Computed values

With r2SCAN, we obtain for neutral antisite Si on the Sn sublattice in Ge3 Si4 Sn1 (space group #156) (32-atom cell, from the pure elements) (remark: doubtful: it includes the strain energy of another functional's geometry) a defect formation enthalpy ΔH_f of -0.52 eV. Calculations on a neutral Ta vacancy (site 1 of 2) in Ta3NbC4 (space group R-3m) (32-atom cell, from the pure elements) with PBE yield a defect formation enthalpy ΔH_f of 4.31 eV. Calculations on a neutral Se vacancy (site 4 of 7) in Ba1 Ga4 Se7 (space group #7) (24-atom cell, from the pure elements) with PBEsol (remark: doubtful) yield a defect formation enthalpy ΔH_f of 2.61 eV. Calculations on a neutral Ge-on-Si antisite (site 4 of 4) in Pt2GeSi (space group Pm) (32-atom cell, from the pure elements) with PET-OMat-S (machine-learned potential) yield a defect formation enthalpy ΔH_f of 0.41 eV. Calculations on a neutral Sb-on-Ga antisite (site 1 of 4) in Ga4AlAs4Sb (space group P1) (30-atom cell, from the pure elements) with PBE+D3(BJ) (remark: doubtful: it includes the strain energy of another functional's geometry) yield a defect formation enthalpy ΔH_f of 2.30 eV. Calculations on a neutral interstitial H atom in Cr3Si-type Mo3Si (32-atom cell, Si-rich) with PET-OMat-S (machine-learned potential) yield a defect formation enthalpy ΔH_f of 0.97 eV. Calculations on a neutral H interstitial in graphite (C) (space group P63/mmc) (36-atom cell, from the pure elements) with LDA (remark: doubtful: it includes the strain energy of another functional's geometry) yield a defect formation enthalpy ΔH_f of 1.10 eV. Calculations on a neutral Te interstitial in wurtzite CdTe (space group P63mc) (36-atom cell, Cd-rich) with PBE (remark: doubtful: it includes the strain energy of another functional's geometry) yield a defect formation enthalpy ΔH_f of 2.68 eV. Calculations on a neutral Si vacancy (next to 5 Si and 5 Ti) in Ge1 Si3 Ti2 (space group #5) (36-atom cell, from the pure elements) with PET-OMAD-S (machine-learned potential) yield a defect formation enthalpy ΔH_f of 2.44 eV. Calculations on a neutral Lu vacancy in F4 K1 Lu1 (space group #166) (24-atom cell, from the pure elements) with PBEsol (remark: doubtful) yield a defect formation enthalpy ΔH_f of 17.67 eV. Calculations on a neutral interstitial H atom in Nb1 O1 (space group #221) (24-atom cell, O-rich) with PBE (remark: doubtful: it includes the strain energy of another functional's geometry) yield a defect formation enthalpy ΔH_f of -0.30 eV. With PBE, we obtain for a neutral Sr vacancy in Ga2 H2 Sr1 (space group #164) (30-atom cell, from the pure elements) a defect formation enthalpy ΔH_f of 3.29 eV. With SevenNet-0 (machine-learned potential), we obtain for neutral antisite Al on the Ga sublattice (site 2 of 2) in Al1 As3 Ga1 In1 (space group #1) (24-atom cell, from the pure elements) a defect formation enthalpy ΔH_f of -0.32 eV. With PBE, we obtain for a neutral O interstitial in wurtzite MgTe (space group P63mc) (36-atom cell, Mg-rich) a defect formation enthalpy ΔH_f of -1.32 eV. Calculations on a neutral interstitial F atom in Cd1 In2 Se4 (space group #111) (28-atom cell, from the pure elements) with r2SCAN (remark: doubtful: it includes the strain energy of another functional's geometry) yield a defect formation enthalpy ΔH_f of -1.63 eV. With PW91, we obtain for a neutral O vacancy (site 1 of 3) in Ga2 O3 (space group #2) (30-atom cell, Ga-rich) (remark: doubtful: it includes the strain energy of another functional's geometry) a defect formation enthalpy ΔH_f of 0.62 eV. With PBEsol, we obtain for a neutral Te vacancy (site 3 of 4) in Se1 Te2 Zn3 (space group #156) (36-atom cell, from the pure elements) a defect formation enthalpy ΔH_f of 2.97 eV. Calculations on a neutral Pt vacancy in a sheet of Pt1 Se2 (36-atom cell, Se-rich) with PBEsol yield a defect formation enthalpy ΔH_f of 2.22 eV. Calculations on neutral antisite As on the Ag sublattice in Ag1 As1 Sr1 (space group #194) (24-atom cell, from the pure elements) with r²SCAN+rVV10 (remark: doubtful: it includes the strain energy of another functional's geometry) yield a defect formation enthalpy ΔH_f of 0.68 eV. Calculations on neutral antisite Sn on the Zr sublattice in Se4 Sn1 Zr1 (space group #12) (36-atom cell, from the pure elements) with PBE+D3(BJ) yield a defect formation enthalpy ΔH_f of 2.84 eV. With PET-OMAD-S (machine-learned potential), we obtain for neutral antisite Cu on the Al sublattice (next to 3 Ag and 9 Al) in Ag2 Al3 Cu1 (space group #156) (24-atom cell, from the pure elements) a defect formation enthalpy ΔH_f of -0.08 eV. Calculations on a neutral Au vacancy in Au2 Bi1 (space group #227) (24-atom cell, Bi-rich) with PET-MAD-S 1.6 (machine-learned potential) yield a defect formation enthalpy ΔH_f of 0.51 eV. With r2SCAN, we obtain for a neutral P vacancy in Nb1 P1 S1 (space group #71) (30-atom cell, from the pure elements) a defect formation enthalpy ΔH_f of 1.47 eV. With PBEsol, we obtain for a neutral Ta-on-Cu antisite in Ta2CuAl (space group Pmmm) (32-atom cell, from the pure elements) a defect formation enthalpy ΔH_f of 0.22 eV.